With ωB97M-V/SMD//B3LYP-D4, we obtain for the second intermediate in the aqueous cleavage of the Ti-O bond of Ti(OH)3-OSi(OH)3 (a cluster model of a silicate of Ti) by H2O2 (keeping its O-O bond) (3 further explicit waters, etchant at 1 mol/L, a path on which the metal first binds the new group; at this point: with the bond whole and a new group other than water on the metal) a bond order (Wiberg) of the Ti–O linkage to the departing fragment of 0.78, a q_IAO(central Ti) of 1.49 e and an IAO partial charge of the leaving oxygen atom of -0.93 e.